First-principles data

With LDA, we obtain for ordered InSb0.5P0.5 (P-4m2) a cell volume per atom of 29 Å³/atom.
With rMS-RPBEl, we obtain for AuAg2Zn (P4/mmm) a D(E) averaged from about 0.2 eV below to about 0.2 eV above E_F of 0.282 states/eV per atom and an average band velocity magnitude at E_F of 10.91 10⁵ m/s.
Calculations on Zr2Ni2Sn (Cmmm) (+1.5% biaxial strain in the (010) plane, other dimensions held) with PBEsol yield a lowest zone-center optical phonon frequency (negative if imaginary) of 85.37 cm-1.
Calculations on Sn3Si5GeC3 (Cm) (-1.5% biaxial strain in the (001) plane) with r²SCAN+D3(BJ)-ATM yield an energy relative to the unstrained structure of 6.731 meV/atom and a mean in-plane stress (negative in compression) of -4.078 GPa.
With HSE06, we obtain for MgZn4Al2 (C2/m) (remark: doubtful) a D(E) averaged from about 0.2 eV below to about 0.2 eV above E_F of 0.280 states/eV per atom.
Calculations on Nb3Cu2AuZn6 (Cmmm) with BEEF-vdW yield a formation energy of -0.1 eV atom⁻¹.
With WC, we obtain for Pt2B (Fm-3m) a D(E) averaged from about 0.2 eV below to about 0.2 eV above E_F of 0.246 states/eV per atom and an average band velocity magnitude at E_F of 11.21 10⁵ m/s.
With PBEsol+SOC, we obtain for Ta2Ti3C2N3 (P-6m2) a net magnetization of 0.1 μB/atom.